Computed values

1. Mg4PbSiO8 (P3m1): DFT (r2SCAN) V/N 11 A^3/atom
2. HfTi2C2 (P3m1), at 10 GPa: LAK DOS within ~0.2 eV of E_F 0.328 states/eV per atom
3. Co2NiIr2Al5 (P-1): DFT (r2SCAN) calculated bandgap 0.0 eV
4. PuRh2Si2 (I4/mmm), +3% biaxial strain in the (100) plane, other dimensions held: TASK (remark: not the ground state) calculated bandgap 0.0 eV
5. Ti5Cd3 (Cmmm): DFT (r2SCAN) mass per unit volume 6.615 g cm⁻³, mean nearest-neighbor separation 2.902 Å, cell length a 8.331 Å, lattice constant b 8.370 Å, lattice parameter c 4.152 Å, avg. NN distance at the Cd site (12 neighbors) 2.954 Å
6. VCuTe2 (P2_1/m): DFT (PBEsol) net spin moment 0.5 μB/atom
7. 4H-GeC (P63mc), -4.5% uniaxial strain along [0001], other dimensions held: DFT (PBEsol) calculated lowest direct band-gap energy E_dir 2.605 eV
8. TaWCo9Cu (R3m): DFT (r2SCAN) cell length a 5.073 Å, lattice parameter c 18.58 Å, mass per unit volume 11.53 g cm⁻³, mean nearest-neighbor separation 2.479 Å